Calculated properties

[DFT (LDA)] Mo8P5 (Pm), antimony-on-phosphorus substitution (Sb_{P}) (site 3 of 5), 1 in 10: DOS within ~0.4 eV of E_F = 0.625 states/eV per atom
[DFT-PBEsol] BeCu2I4 (I-42m), neutral vacant beryllium site (Va_{Be}), 35-atom cell, from the pure elements: formation energy E_f = 1.68 eV
[DD-r2SCANH] MgTe3Zn2 (Cmc2_1), neutral magnesium antisite on the zinc site (Mg_{Zn}) (site 1 of 2), 24-atom cell: calculated max. energy gap near E_F = 2.809 eV, calculated E_gap (HOMO-LUMO) = 2.809 eV
[DFT-HSE06] Ag2Cu5 (I4/mmm), (100) surface, 4.1 Å film (remark: doubtful: it includes the strain energy of another functional's geometry): surface energy σ = 1.22 J m⁻²
[rVV10] Pd2PtSe3Te3 (R3), two-dimensional (2D) nanosheet, 3 layers: DOS within ~0.2 eV of E_F = 0.425 states/eV per atom
[DFT (LDA)] Cl2KTl (R3m), barium-on-potassium substitution (Ba_{K}), 1 in 7: net μ_spin per cell = 1 Bohr magnetons, largest atomic spin magnetic moment = 0.054 Bohr magnetons
[rSCAN] FrH5Rb4 (Immm), (100) surface plane, 8.5 Å film (remark: doubtful: it includes the strain energy of another functional's geometry): surface energy σ = 0.25 J m⁻²
[DFT-HSE06] Hg3S4Se2Zn3 (Cm), neutral native zinc interstitial (Zn_{i}), 36-atom cell, from the pure elements (remark: doubtful: it includes the strain energy of another functional's geometry): formation energy E_f = 1.55 eV
[r2SCAN+rVV10] Cl2HgO2Pb2 (C2/m), two-dimensional (2D) nanosheet, 1 layer: E_vac − E_VBM = 6.34 eV
[DFT-PBEsol] Al4GaN5 (Immm): directionally averaged hole effective mass (harmonic mean) = 0.670 mₑ, arithmetic mean of the Voigt and Reuss shear moduli = 207.3 GPa, polycrystalline Young's modulus (Hill) = 490.3 GPa, Poisson's ratio (Voigt–Reuss–Hill average) = 0.183, aggregate compressional wave velocity V_P = 10.51 km s⁻¹
[DFT-HSE06] Ni2SbTe3 (P-3m1), manganese-on-nickel substitution (Mn_{Ni}) (next to 6 Te), 1 in 12 (remark: doubtful: the cells may be in different spin or electronic states, so their differences needn't come from the stated change): DOS within ~0.4 eV of E_F = 0.361 states/eV per atom
[PBEsol+DMFT] Cr5Ge3C (P63/mcm): largest lasting magnetic moment of any d shell in the paramagnetic regime = 0.588 Bohr magnetons, largest instantaneous d-shell magnetic moment = 2.021 Bohr magnetons
[DFT (LDA)] SbSc2Te (R-3m), molybdenum-on-scandium substitution (Mo_{Sc}), 1 in 14: DOS within ~0.4 eV of E_F = 0.573 states/eV per atom
[DFT-HSE06] SrBi2O6 (P-31m), Al substituting for Bi, 1 in 6: calculated max. energy gap near E_F = 0.871 eV, calculated E_gap (HOMO-LUMO) = 0.578 eV, net μ_spin per cell = 2 Bohr magnetons, largest atomic spin magnetic moment = 0.307 Bohr magnetons [measured: undoped SrBi2O6 (P-31m): optical gap 2.0 eV (diffuse reflectance)]
[MACE-MPA-0 (machine-learned potential)] FePdPt3 (Cm): bulk modulus K = 222 GPa
[DFT-r2SCAN] KO2Rh (R-3m), nitrogen-on-oxygen substitution (N_{O}), 12.5% N: net μ_spin per cell = 1 Bohr magnetons, largest atomic spin magnetic moment = 0.304 Bohr magnetons